Computed values

Formula, Case, Functional, Remark, Binding energy to a neighbouring Pd vacancy (positive if they attract) [eV]
substitutional Hf on the Pd site in amorphous Pd80Si20, average over sites, RPBE on r2SCAN geometries, not checked against measurements; a learned potential made the glass; some hops differ from the host atom's; sites were chosen for an easy hop of the host's atom, -0.04